Crystal; Symmetry; Functional; max. Γ phonon freq. (computed cell) [cm^-1]
AlInN2; P4/mmm; PET-MAD-S 1.6 (machine-learned potential); 665.0
NaTaO3; R-3; DFT-r2SCAN; 797.1